Computed values

Sr4OBr6 (P63mc, no. 186) / r2SCAN and r2SCAN+rVV10 (remark: signs depend on the cell's orientation) / ionic contribution to the Pockels coefficient r51: -0.48 pm/V / ionic contribution to the Pockels coefficient r13: -0.17 pm/V / ionic contribution to the Pockels coefficient r33: -0.21 pm/V
chalcopyrite ZnGeP2 / r2SCAN (remark: signs depend on the cell's orientation) / ionic contribution to the Pockels coefficient r63: 0.42 pm/V / ionic contribution to the Pockels coefficient r41: 0.36 pm/V
Mg3Te2Se (Cc, no. 9) / r2SCAN and r2SCAN+rVV10 (remark: signs depend on the cell's orientation) / ionic contribution to the Pockels coefficient r33: -0.55 pm/V / ionic contribution to the Pockels coefficient r11: 0.40 pm/V / ionic contribution to the Pockels coefficient r62: -0.42 pm/V / ionic contribution to the Pockels coefficient r21: -0.42 pm/V / ionic contribution to the Pockels coefficient r42: 0.28 pm/V / ionic contribution to the Pockels coefficient r51: 0.28 pm/V
YAgSeS (P21) / r2SCAN (remark: signs depend on the cell's orientation) / ionic contribution to the Pockels coefficient r22: 0.20 pm/V / ionic contribution to the Pockels coefficient r61: -0.26 pm/V / ionic contribution to the Pockels coefficient r43: 0.54 pm/V / ionic contribution to the Pockels coefficient r52: 0.74 pm/V / ionic contribution to the Pockels coefficient r63: 0.73 pm/V / ionic contribution to the Pockels coefficient r32: 0.18 pm/V
KAs (P212121, no. 19) / r2SCAN and r2SCAN+rVV10 (remark: signs depend on the cell's orientation) / ionic contribution to the Pockels coefficient r41: 0.59 pm/V / ionic contribution to the Pockels coefficient r52: 0.43 pm/V / ionic contribution to the Pockels coefficient r63: 0.10 pm/V
ordered In0.5Ga1.5O3 (Cm, no. 8) / r2SCAN (remark: signs depend on the cell's orientation) / ionic contribution to the Pockels coefficient r31: -4.70 pm/V / ionic contribution to the Pockels coefficient r21: -3.33 pm/V / ionic contribution to the Pockels coefficient r51: 2.19 pm/V / ionic contribution to the Pockels coefficient r33: 2.04 pm/V / ionic contribution to the Pockels coefficient r13: 1.67 pm/V / ionic contribution to the Pockels coefficient r11: -2.39 pm/V
Li2TeO4 (P4122, no. 91) / r2SCAN (remark: signs depend on the cell's orientation) / ionic contribution to the Pockels coefficient r41: -0.04 pm/V
LaZrF7 (P21, no. 4) / r2SCAN (remark: signs depend on the cell's orientation) / ionic contribution to the Pockels coefficient r22: -0.58 pm/V / ionic contribution to the Pockels coefficient r32: -0.30 pm/V / ionic contribution to the Pockels coefficient r52: -0.18 pm/V / ionic contribution to the Pockels coefficient r43: -0.19 pm/V / ionic contribution to the Pockels coefficient r61: -0.10 pm/V / ionic contribution to the Pockels coefficient r63: 0.01 pm/V
Mg4HgS5 (R3m) / r2SCAN (remark: signs depend on the cell's orientation) / ionic contribution to the Pockels coefficient r22: -2.75 pm/V / ionic contribution to the Pockels coefficient r51: -1.35 pm/V / ionic contribution to the Pockels coefficient r13: -0.89 pm/V / ionic contribution to the Pockels coefficient r33: -0.58 pm/V
La2Ag2O2SeS (P4mm) / r2SCAN (remark: signs depend on the cell's orientation) / ionic contribution to the Pockels coefficient r33: 0.69 pm/V / ionic contribution to the Pockels coefficient r51: 0.31 pm/V / ionic contribution to the Pockels coefficient r13: 0.05 pm/V
SrBi2O4 (I41, no. 80) / r2SCAN (remark: signs depend on the cell's orientation) / ionic contribution to the Pockels coefficient r33: -6.27 pm/V / ionic contribution to the Pockels coefficient r41: 2.30 pm/V / ionic contribution to the Pockels coefficient r51: -2.01 pm/V / ionic contribution to the Pockels coefficient r13: -0.82 pm/V
As2Se5 (Fdd2) / r2SCAN and r2SCAN+rVV10 (remark: signs depend on the cell's orientation) / ionic contribution to the Pockels coefficient r51: 2.65 pm/V / ionic contribution to the Pockels coefficient r42: -0.46 pm/V / ionic contribution to the Pockels coefficient r23: 0.00 pm/V / ionic contribution to the Pockels coefficient r13: 0.01 pm/V / ionic contribution to the Pockels coefficient r33: 0.06 pm/V
GaPO4 (C2221, no. 20) / r2SCAN (remark: signs depend on the cell's orientation) / ionic contribution to the Pockels coefficient r63: 0.55 pm/V / ionic contribution to the Pockels coefficient r52: 0.38 pm/V / ionic contribution to the Pockels coefficient r41: 0.17 pm/V
Ag2Al2TeS3 (C2, no. 5) / r2SCAN (remark: signs depend on the cell's orientation) / ionic contribution to the Pockels coefficient r32: 1.26 pm/V / ionic contribution to the Pockels coefficient r43: 0.99 pm/V / ionic contribution to the Pockels coefficient r52: 0.88 pm/V / ionic contribution to the Pockels coefficient r41: 0.72 pm/V / ionic contribution to the Pockels coefficient r63: 0.56 pm/V / ionic contribution to the Pockels coefficient r22: 0.25 pm/V
chalcopyrite CuGaS2 / r2SCAN (remark: signs depend on the cell's orientation) / ionic contribution to the Pockels coefficient r41: -0.84 pm/V / ionic contribution to the Pockels coefficient r63: -0.74 pm/V
Al2SiS (I-42d, no. 122) / r2SCAN (remark: signs depend on the cell's orientation) / ionic contribution to the Pockels coefficient r63: 0.10 pm/V / ionic contribution to the Pockels coefficient r41: -0.20 pm/V
C14H20Cl2N2Na2O7S2 (C2, no. 5) / r2SCAN and r2SCAN+rVV10 (remark: signs depend on the cell's orientation) / ionic contribution to the Pockels coefficient r43: -0.46 pm/V / ionic contribution to the Pockels coefficient r32: -0.18 pm/V / ionic contribution to the Pockels coefficient r41: 0.38 pm/V / ionic contribution to the Pockels coefficient r22: -0.17 pm/V / ionic contribution to the Pockels coefficient r61: -0.05 pm/V / ionic contribution to the Pockels coefficient r63: 0.05 pm/V
NbOI3 (C2, no. 5) / r2SCAN and r2SCAN+rVV10 (remark: signs depend on the cell's orientation) / ionic contribution to the Pockels coefficient r22: -20.5 pm/V / ionic contribution to the Pockels coefficient r32: -3.25 pm/V / ionic contribution to the Pockels coefficient r12: -2.46 pm/V / ionic contribution to the Pockels coefficient r43: -0.98 pm/V / ionic contribution to the Pockels coefficient r61: -0.41 pm/V / ionic contribution to the Pockels coefficient r52: -0.53 pm/V
clinobarylite (BaBe2Si2O7) / r2SCAN (remark: signs depend on the cell's orientation) / ionic contribution to the Pockels coefficient r23: 0.59 pm/V / ionic contribution to the Pockels coefficient r42: 0.49 pm/V / ionic contribution to the Pockels coefficient r13: 0.43 pm/V / ionic contribution to the Pockels coefficient r33: 0.10 pm/V / ionic contribution to the Pockels coefficient r51: 0.05 pm/V
Ba3Sr9Al4O16F4 (P422, no. 89) / r2SCAN (remark: signs depend on the cell's orientation) / ionic contribution to the Pockels coefficient r41: -0.24 pm/V
Ag2ZnSiO4 (Pc, no. 7) / r2SCAN (remark: signs depend on the cell's orientation) / ionic contribution to the Pockels coefficient r11: 0.47 pm/V / ionic contribution to the Pockels coefficient r31: -1.02 pm/V / ionic contribution to the Pockels coefficient r53: -0.31 pm/V / ionic contribution to the Pockels coefficient r33: -0.12 pm/V / ionic contribution to the Pockels coefficient r23: -0.14 pm/V / ionic contribution to the Pockels coefficient r13: -0.11 pm/V
SrPbSiO4 (P212121, no. 19) / r2SCAN (remark: signs depend on the cell's orientation) / ionic contribution to the Pockels coefficient r63: 1.81 pm/V / ionic contribution to the Pockels coefficient r41: 1.16 pm/V / ionic contribution to the Pockels coefficient r52: -0.41 pm/V
CuAlS2 (P-4m2, no. 115) / r2SCAN (remark: signs depend on the cell's orientation) / ionic contribution to the Pockels coefficient r13: 0.11 pm/V / ionic contribution to the Pockels coefficient r51: 0.60 pm/V
CuAuAl2Te4 (I-4, no. 82) / r2SCAN and r2SCAN+rVV10 (remark: signs depend on the cell's orientation) / ionic contribution to the Pockels coefficient r41: 0.79 pm/V / ionic contribution to the Pockels coefficient r63: 0.48 pm/V / ionic contribution to the Pockels coefficient r13: -0.10 pm/V / ionic contribution to the Pockels coefficient r51: -0.14 pm/V